Calculated properties

reaction Si2H6* → 2 SiH3* on Ni-terminated δ-Ni2Si(100) (axes b < a < c) precovered with 2.9 PF3 per nm², 1.05 nm² surface supercell | harmonic transition-state theory on RPBE//rev-vdW-DF2 (remark: the layer rearranges into a higher form than its reference, and a lower one may exist; it may split as it lands; the barrier may be too high, as the path starts above the reactants' lowest state; the saddle has no imaginary mode on a rigid slab; the barrier may be too low, as DFT didn't follow the whole path; an earlier saddle may be higher) | log₁₀ of the forward rate constant k_f (s⁻¹) at 200 °C: 1.9 | log₁₀ of the forward rate constant k_f (s⁻¹) at 300 °C: 3.8 | log₁₀ of the forward rate constant k_f (s⁻¹) at 400 °C: 5.2
HCHO(ads) → HCO(ads) + H(ads) on Al/Cu-terminated η2-CuAl(001) in the b < c < a axis setting | harmonic transition-state theory on rev-vdW-DF2 (remark: this method missed its lab check on barriers) | log₁₀ of the forward rate constant k_f (s⁻¹) at 200 °C: 5.2 | log₁₀ of the forward rate constant k_f (s⁻¹) at 300 °C: 6.6 | log₁₀ of the forward rate constant k_f (s⁻¹) at 400 °C: 7.5 | log10 of the reverse rate constant in s⁻¹ at 300 °C, per site at unit coverages: 11.4 | log10 of the reaction probability per gas-surface collision at 300 °C: 0.0